Simulation summary

shorted KNbO$_3$-based FeCAP (P4mm phase, (001) orientation) with Al(001) electrodes, 16 cation planes thick, ending in NbO2 below and KO above, fcc Al strained to fit the film, abrupt single-domain model, polarized toward the top interface
functional: r2SCAN+rVV10
remark: not checked against measurements
average out-of-plane polar cation–anion displacement in the bulk: 0.14 Å

(001)-oriented SrRuO$_3$/P4mm-PbTiO$_3$/SrRuO$_3$ heterostructure with RuO$_2$-terminated electrodes under short-circuit boundary conditions, film: 9 cation layers, termination: PbO, electrodes: SrRuO$_3$ (cubic perovskite) strained to the film, model: abrupt single-domain
functional: r2SCAN+rVV10
remark: not checked against measurements
average out-of-plane polar cation–anion displacement in the bulk: 0.41 Å

wurtzite AlN(0001) slab between two IrAl(110) contacts held at equal potential, idealized single-domain stack with sharp interfaces, film of 8 cation planes, its in-plane lattice imposed on IrAl (CsCl prototype)
functional: r2SCAN+rVV10
remark: not checked against measurements
average out-of-plane polar cation–anion displacement in the bulk: 0.59 Å

ferroelectric Pca2_1 Hf$_{0.5}$Zr$_{0.5}$O$_2$(001) film sandwiched between C-terminated TaC(111) electrodes under short-circuit conditions, 8 cation planes thick, ordered alloy, rock-salt TaC strained to fit the film, single domain, polarization counted from cubic fluorite
functional: r2SCAN+rVV10
remark: not checked against measurements
average out-of-plane polar cation–anion displacement in the bulk: 0.29 Å